Simulation summary

Hg4 S3 Te1 (R3m, #160) / Stillinger-Weber (force field) / bulk modulus B: 60 GPa
B4 In1 P5 (R3m, #160) / HSEsol / average DOS within approximately ±0.2 eV of the Fermi level: 0.090 states/eV per atom
S8 Ti1 V2 Zr1 (C2/m, #12) / LDA / average DOS within approximately ±0.4 eV of the Fermi level: 0.639 states/eV per atom / spin polarization P close to the Fermi level: 29.64 % / maximum local spin moment: 0.603 μ_B
Al3 As2 Ga4 N5 (Cm, #8) / PET-MAD-S 1.6 (machine-learned potential) / atomic volume: 13.6 Å³ per atom
Pb4SeTe3 (P4/mmm), +3% biaxial strain in the (110) plane, other dimensions held / HSE06 / computed band gap: 0.86 eV
Cu2 Hf1 Rb2 S4 (C222, #21), +3% [001] uniaxial strain, lateral dimensions fixed / LDA+U / energy relative to the unstrained structure: 5.071 meV atom⁻¹ / σ_uniaxial (tensile > 0): 2.391 GPa
As1 N6 Sb1 (R3, #146) / BLYP+D3(BJ)+SOC / bulk modulus B: 98 GPa
Cd1 O3 Zn2 (P3m1, #156) / r2SCAN / heat of formation: -1.43 eV per atom